With PBEsol ΔSCF on r²SCAN geometries, we obtain for substitutional zirconium (Zr_{Ge}) in α-Ge (at the measured lattice, charge 0, atom: Ge with 3 Ge at 2.41 to 2.53 Å and 1 Zr at 2.57 Å, 2.6 Å from the defect) (remark: such values missed their lab check; one k-point can split like atoms by about 0.3 eV) a core-level Ge 2p binding-energy shift (relative to the perfect crystal) of -0.47 eV. Calculations on C on O's site next to Ge on Ga's site in β-Ga2O3 (C2/m) (charge +1, on the O site with 3 Ga at 1.84 to 1.94 Å and the Ga site with 4 O at 1.84 to 1.87 Å, atom: Ge with 3 O at 1.79 to 1.82 Å and 1 C at 1.91 Å, part of the defect) with HSE06 ΔSCF on r²SCAN geometries (remark: such values missed their lab check) yield a core-level Ge 2p binding-energy shift (relative to Ge on Ga's site at charge +1) of -0.68 eV.